Q: What does rVV10 give for trigonal TeAsI [P3m1, #156]?
A: The volume is 32.9 Å³/atom.